Simulation summary

Formula	System	Method	Remark	Result
aqueous cleavage of the Si-O bond of SiH-O at a corner of the cage Si4O6, whose other corners bear H (a cluster model of hydrogen silsesquioxane) by HF2⁻	3 further explicit waters, etchant at 1 mol/L, associative path	ωB97M-V/SMD//B3LYP-D4	this method missed its lab check; no saddle was found, so a constrained structure stands in for it	G(TS1) − G(separated reactants) for Si–F formation at 25 °C 32.5 kJ/mol
Si–Ge bond cleavage in SiH2(GeH3)-GeH3 (a cluster model of SiGe) by HF in aqueous solution	3 further explicit waters, etchant at 1 mol/L, associative path	ωB97M-V/SMD//B3LYP-D4	this method missed its lab check; in ωB97M-V/SMD it lies below a neighboring minimum, so is no barrier from that side	ΔG‡(TS1) relative to separated reactants (Si–F formation + 2 H transfers, 25 °C) 72.9 kJ/mol; G_rel of the 3rd TS (H transfer, T = 25 °C, zero at separated reactants) 82.5 kJ/mol
aqueous reaction between the F⁻ anion and Si(CH2SiH3)2(OH)-CH2SiH3 (a cluster analogue of SiC or SiCO) that breaks the Si–C linkage	3 further explicit waters, etchant at 1 mol/L, associative path	ωB97M-V/C-PCM//B3LYP-D4	this method missed its lab check; in ωB97M-V/SMD it lies below a neighboring minimum, so is no barrier from that side	G(TS1) − G(separated reactants) for Si–F formation at 25 °C 65.6 kJ/mol
aqueous cleavage of the Si-O bond of Si(CH2NH2)(OH)2-OSiH3 (a cluster model of a low-k film or a silane's monolayer) by acid hydrolysis with H3O⁺	3 further explicit waters, etchant at 1 mol/L, associative path	PBE0-D3(BJ)/SMD//B3LYP-D4	this method missed its lab check; in ωB97M-V/SMD it lies below a neighboring minimum, so is no barrier from that side	ΔG‡(TS1) relative to separated reactants (Si–O formation + 2 H transfers, 25 °C) -1.8 kJ/mol; free energy of the second transition state (Si–O bond breaking and hydrogen transfer) with respect to the isolated reactants at 25 °C 4.3 kJ/mol